Within RPBE//rev-vdW-DF2, loss of one F atom from adsorbed SiClF to the surface, forming SiCl* and F*, on Si-terminated WSi2(112) in the tetragonal phase (remark: not checked against measurements) is found to have a reaction energy with each species adsorbed separately of -0.30 eV.
the dissociation of adsorbed CHNH into adsorbed CH and NH on Si-terminated hexagonal MoSi2(10-11) was studied in r2SCAN+rVV10//rev-vdW-DF2 (remark: not checked against measurements), where its reaction energy with each species adsorbed separately equals -0.46 eV.
Within rev-vdW-DF2//r2SCAN+rVV10, the reaction [C3H7O]* + Mo(CO)6 → [C3H7O]Mo(CO)5* + CO at a full inhibitor layer of isopropanol (bound by iPrOH → C3H7O* + ½ H2; 4.0 per nm²), less one molecule per cell, on clean W(110) surface (slab cell with a surface area of 1.48 nm²) (remark: not checked against measurements; other bonds change too) is found to have an adsorbed-product state energy with respect to the isolated reactants of -2.83 eV and a reaction energy from the separated reactants to the separated products of -2.72 eV.
the reaction CCHCHCHC* → CHCHC* + CHC* on Rh(211) was studied in r2SCAN+rVV10//rev-vdW-DF2 (remark: not checked against measurements; the slab's lower magnetic state isn't used), where its reaction energy with each species adsorbed separately equals -0.24 eV.
Within r2SCAN+rVV10//rev-vdW-DF2, the surface reaction (CH3)2NNH2_ads → CH3N(CH3)NH_ads + H_ads on TiN(100), N/Ti termination (remark: not checked against measurements) is found to have a reaction energy with each species adsorbed separately of 0.08 eV.
the reaction Al(CH3CH(CH2)CH3)3Cl* + TiCl3* → Al(CH3CH(CH2)CH3)2Cl* + Ti(CH3CH(CH2)CH3)Cl3* on Al-terminated γ-TiAl(110) was studied in optB88-vdW//rev-vdW-DF2 (remark: this method puts whole depositions too far uphill), where its reaction energy with each species adsorbed separately equals -0.48 eV.
HCO(ads) → CO(ads) + H(ads) on ε-TaN(10-11) (N termination) was studied in r2SCAN+rVV10//rev-vdW-DF2 (remark: not checked against measurements), where its reaction energy with each species adsorbed separately equals 0.55 eV.
the reaction MoH2(Cp)* → MoH2* + (Cp)* on Si-terminated Mo3Si(110) was studied in RPBE//rev-vdW-DF2 (remark: this method puts whole depositions too far uphill), where its reaction energy with each species adsorbed separately equals 1.75 eV.
Within r2SCAN+rVV10//rev-vdW-DF2, the reaction Co(Me-amd)2* + O* → Co(CH3NC(CH3)NCH2)(Me-amd)* + OH* on Co(0001) (Me-amd: N,N'-dimethylacetamidinate) (remark: this method puts whole depositions too far uphill; its magnetic state may differ from rev-vdW-DF2's) is found to have a reaction energy with each species adsorbed separately of 0.26 eV.
Within ωB97M-V//r2SCAN+rVV10, the reaction O-H* + HfCp(OMe)3 → O-Hf(C5H5)(OMe)2* + MeOH (HfCp(OMe)3 = (cyclopentadienyl)trimethoxohafnium) on amorphous Al2O3 film surface with an areal OH density of 7.2/nm² (slab cell with a surface area of 1.11 nm²) (remark: not checked against measurements; one patch of a glass that a learned potential made; the slab has a lower form) is found to have an adsorbed-product state energy with respect to the isolated reactants of -2.03 eV, a reaction energy from the separated reactants to the separated products of -1.72 eV and a desorption energy of the gaseous by-product of 0.31 eV.
Within RPBE//r2SCAN+rVV10, the etch step (*Si)2(*SiCl)GeCl → the surface without it + GeCl2(g) (GeCl2 leaving, with its neighbour's Cl) on Si0.5Ge0.5(100)-(2×1) slab with every dimer atom bonded to a single Cl (initial bond lengths at one Ge site: Ge–Cl 2.16 Å, Ge–Si 2.40, 2.41, 2.46 Å, cell area 1.22 nm²) (remark: r2SCAN+rVV10 missed its lab check on desorption; for the first to leave a perfect terrace; one random arrangement of the alloy; other bonds change too) is found to have a ΔE_rxn (to separated products) of 2.69 eV.
Within optB88-vdW//rev-vdW-DF2, Ru(CH2CHCH2)(CH2CHCH)* dissociation into Ru(CH2CHCH2)* and CH2CHCH* on Ru(0001) (remark: this method puts whole depositions too far uphill) is found to have a reaction energy with each species adsorbed separately of 0.12 eV.
The reaction MoO2Cl2 → MoO2Cl* + Cl* at a full inhibitor layer of pyrrole (bound by pyrrole → C4H4N* + ½ H2; 4.6 per nm²) on clean Mo(110) surface (slab cell with a surface area of 1.54 nm²) was studied in optB88-vdW//r2SCAN+rVV10 (remark: not checked against measurements; other bonds change too; the inhibitors move aside, over an unknown barrier), where its adsorbed-product state energy with respect to the isolated reactants equals -1.28 eV.
Within optB88-vdW//rev-vdW-DF2, the reaction Al(CH3CH(CH2)CH3)F* → Al(CH3CH(CH2)CH3)* + F* on Al-terminated Al3Ti(110) (remark: this method puts whole depositions too far uphill) is found to have a reaction energy with each species adsorbed separately of 0.45 eV.
the reaction CH3C(CH)(CH2)NH2* → CH3C(C)(CH2)NH2* + H* on Mo/N-terminated β-Mo2N(001) was studied in optB88-vdW//rev-vdW-DF2 (remark: not checked against measurements), where its reaction energy with each species adsorbed separately equals -0.12 eV.
scission of surface-bound SiFCH3 into surface-bound CH3 and SiF on the Ni/Si termination of NiSi(111) was studied in rev-vdW-DF2 (remark: not checked against measurements), where its reaction energy with each species adsorbed separately equals -0.71 eV.
The reaction [CHO2]* + MoCl5 → Cl* + [CHO2]MoCl4 at a full inhibitor layer of HCOOH (bound by HCOOH + OH* → CHO2* + H2O; 4.1 per nm²) on amorphous SiO2 film surface with an areal OH density of 4.1/nm² (slab cell with a surface area of 1.45 nm²) was studied in r2SCAN+rVV10 (remark: not checked against measurements; one patch of a glass that a learned potential made; the slab has a lower form), where its adsorbed-product state energy with respect to the isolated reactants equals -0.51 eV and its reaction energy from the separated reactants to the separated products equals 0.06 eV.
Within HSE06-D3(BJ)//r2SCAN+rVV10, the ligand transfer F* + HI → I* + HF, which hands I to a top Ga atom (originally bonded to 3 F and 2 O) on fluorine-passivated β-Ga2O3(010) with 11.6 fluorine atoms per nm² (A = 1.37 nm² per surface cell) (remark: not checked against measurements; the ligand ends on another atom; the surface is metastable, as it has a lower form) is found to have a reaction energy from the separated reactants to the separated products of -0.77 eV and a product desorption energy of 0.59 eV.
The reaction SiH2* → SiH* + H* (decomposition of an adsorbed fragment; the group's H moves to a surface Ge atom that is two bonds from its site) bridging the two atoms of one dimer (Ge and Ge) on otherwise clean Ge(001)-2×1 under +1.5% in-plane strain (lateral cell area of 2.64 nm²) was studied in HSE06-D3(BJ)//r2SCAN+rVV10 (remark: not checked against measurements), where its net energy change on reaction, ΔE equals 0.31 eV.
Within r2SCAN+rVV10//rev-vdW-DF2, the reaction NbCp(CO)* → Nb(Cp)* + CO* on Si-terminated NbSi2(10-12) (remark: this method puts whole depositions too far uphill; the surface itself rearranges) is found to have a reaction energy with each species adsorbed separately of -0.20 eV.
*Al(CH3) → *Al + *CH3 on IrAl(110), Al/Ir-terminated was studied in optB88-vdW//rev-vdW-DF2 (remark: this method puts whole depositions too far uphill), where its reaction energy with each species adsorbed separately equals 0.87 eV.
Within optB88-vdW//rev-vdW-DF2, the reaction CH3CHO* → CH3CO* + H* on Ir(211) (remark: not checked against measurements) is found to have a reaction energy with each species adsorbed separately of -0.77 eV.
Within r2SCAN+rVV10, the reaction [C2H3O2]* + Hf(NEtMe)4 → NEtMe* + [C2H3O2]Hf(NEtMe)3 (Hf(NEtMe)4 = tetrakis(ethylmethylamido)hafnium) at a full inhibitor layer of acetic acid (bound by AcOH + NH2* → C2H3O2* + NH3; 4.3 per nm²) on amorphous Si3N4 with 4.3 NH2 and 4.3 NH per nm² (1.16 nm² cell) (remark: not checked against measurements; its edge-sharing tetrahedra may be unusually reactive; one patch of a glass that a learned potential made; the slab has a lower form) is found to have an adsorbed-product state energy with respect to the isolated reactants of -1.41 eV and a reaction energy from the separated reactants to the separated products of -0.67 eV.
Within optB88-vdW//rev-vdW-DF2, Rh(C2H4)* → Rh* + C2H4* on the Al/Rh-terminated (110) surface of RhAl (remark: this method puts whole depositions too far uphill) is found to have a reaction energy with each species adsorbed separately of 0.32 eV.